At the MEAM (force field) level, Cu6Ni (space group C2/m) shows a Hill shear modulus of 56.63 GPa, an E_VRH of 150.7 GPa, an isotropic Poisson ratio (VRH) of 0.331, a longitudinal wave speed cL in a polycrystal of 5.004 km s⁻¹, a transverse wave speed cT in a polycrystalline solid of 2.516 km s⁻¹ and a Debye temperature ΘD from the average sound velocity of 370.4 K.
According to SevenNet-0 (machine-learned potential), Ti2Co2In (space group P4/mbm) has a Hill shear modulus of 33.47 GPa, an E_VRH of 92.59 GPa, a C11 of 186.5 GPa, a C12 of 94.54 GPa, a C13 of 114.9 GPa and a C33 of 164.9 GPa.
According to EAM (force field), Pd2PtFe9 (space group P-3m1) has a Hill shear modulus of 45.44 GPa, an E_VRH of 123.4 GPa, a C11 of 232.5 GPa, a C12 of 110.8 GPa, a C13 of 90.15 GPa and a C33 of 254.0 GPa.
At the PET-OMAD-S (machine-learned potential) level, InPdTi (space group P63/mmc) shows a Hill shear modulus of 43.09 GPa, an E_VRH of 116.9 GPa, a C11 of 224.9 GPa, a C12 of 132.8 GPa, a C13 of 69.87 GPa and a C33 of 234.9 GPa.
According to EAM (force field), Cu3Ni3Co4 (space group P3m1) has a Hill shear modulus of 66.22 GPa, an E_VRH of 173.2 GPa, a C11 of 259.6 GPa, a C12 of 128.1 GPa, a C13 of 77.30 GPa and a C33 of 272.1 GPa.
According to DFT (PBEsol), Ca6SeTe4S (space group C2/m) has a Hill shear modulus of 28.55 GPa, an E_VRH of 70.57 GPa, a ΔE_mix vs. C2/m Ca6SeTe5 and C2/m Ca6SeS5 of 25.41 meV atom⁻¹, an isotropic Poisson ratio (VRH) of 0.236, a longitudinal wave speed cL in a polycrystal of 4.461 km s⁻¹ and a transverse wave speed cT in a polycrystalline solid of 2.623 km s⁻¹.
At the SevenNet-l3i5 (machine-learned potential) level, GaNbO4 (space group P2/c) shows a Hill shear modulus of 62.17 GPa, an E_VRH of 167.7 GPa, an isotropic Poisson ratio (VRH) of 0.349, a longitudinal wave speed cL in a polycrystal of 6.880 km s⁻¹, a transverse wave speed cT in a polycrystalline solid of 3.316 km s⁻¹ and a Debye temperature ΘD from the average sound velocity of 497.6 K.
According to PET-OMat-S (machine-learned potential), Zn3Cu2Rh2 (space group R-3m) has a Hill shear modulus of 35.40 GPa, an E_VRH of 98.13 GPa, a C11 of 241.9 GPa, a C12 of 107.6 GPa, a C13 of 93.63 GPa and a C33 of 221.9 GPa.
At the PET-OMat-S (machine-learned potential) level, Co4CrMn3Ge4 (space group C2/m) shows a Hill shear modulus of 60.84 GPa, an E_VRH of 160.5 GPa, a highest phonon frequency at q = 0 for the cell used in the calculation of 297.9 cm-1, a ΔE_mix vs. P63/mmc MnCoGe and P63/mmc CrCoGe of 0.005 meV atom⁻¹, an isotropic Poisson ratio (VRH) of 0.319 and a longitudinal wave speed cL in a polycrystal of 5.238 km s⁻¹.
According to MACE-MPA-0 (machine-learned potential), SnAuSb (space group F-43m) has a Hill shear modulus of 3.48 GPa, an E_VRH of 10.25 GPa, a C11 of 84.77 GPa, a C12 of 55.11 GPa, a C44 of 0.46 GPa and an isotropic Poisson ratio (VRH) of 0.474.
At the PET-OMat-S (machine-learned potential) level, CuRhTi (space group Cmcm) shows a Hill shear modulus of 44.52 GPa, an E_VRH of 122.0 GPa, a highest phonon frequency at q = 0 for the cell used in the calculation of 260.0 cm-1, an isotropic Poisson ratio (VRH) of 0.370, a longitudinal wave speed cL in a polycrystal of 5.123 km s⁻¹ and a transverse wave speed cT in a polycrystalline solid of 2.324 km s⁻¹.
According to PET-OMat-S (machine-learned potential), Co2HfSc (space group P4/mmm) has a Hill shear modulus of 59.90 GPa, an E_VRH of 154.9 GPa, a C11 of 209.9 GPa, a C12 of 86.49 GPa, a C13 of 82.32 GPa and a C33 of 200.3 GPa.
At the DFT (PBEsol) level, Hg3CdS2Te2 (space group R3m) shows a Hill shear modulus of 13.94 GPa, an E_VRH of 38.10 GPa, a C11 of 70.15 GPa, a C12 of 36.78 GPa, a C13 of 33.67 GPa and a C33 of 79.73 GPa.
According to PET-OMat-S (machine-learned potential), La4N2SSe2 (space group C2/m) has a Hill shear modulus of 24.45 GPa, an E_VRH of 63.47 GPa, an isotropic Poisson ratio (VRH) of 0.298, a longitudinal wave speed cL in a polycrystal of 3.835 km s⁻¹, a transverse wave speed cT in a polycrystalline solid of 2.057 km s⁻¹ and a Debye temperature ΘD from the average sound velocity of 234.8 K.
According to MACE-MPA-0 (machine-learned potential), CdZnAg4Si2S4Se4 (space group P1) has a Hill shear modulus of 14.86 GPa, an E_VRH of 40.49 GPa, a highest phonon frequency at q = 0 for the cell used in the calculation of 465.8 cm-1, a ΔE_mix vs. C2 Ag2ZnSiS2Se2 and C2 Ag2CdSiS2Se2 of 4.325 meV atom⁻¹, an isotropic Poisson ratio (VRH) of 0.362 and a longitudinal wave speed cL in a polycrystal of 3.787 km s⁻¹.
According to MACE-MPA-0+D3(BJ) (machine-learned potential), Al4Te4BrClI2 (space group P1) has a Hill shear modulus of 6.99 GPa, an E_VRH of 17.86 GPa, a highest phonon frequency at q = 0 for the cell used in the calculation of 477.7 cm-1, a ΔE_mix vs. Cm Al2Te2ClI and Cm Al2Te2BrI of 0.323 meV atom⁻¹ and an isotropic Poisson ratio (VRH) of 0.279.